DFT results

1. trigonal La2H3Se (P-3m1), compare: mixture: RPBE RPBE equilibrium volume 17.13 Å³ per atom, RPBE enthalpy of formation ΔHf at 0 K -0.936 eV atom⁻¹
2. hexagonal AlPt2Y (P63/mmc), compare: mixture: RPBE RPBE equilibrium volume 19.35 Å³ per atom, RPBE enthalpy of formation ΔHf at 0 K -1.168 eV atom⁻¹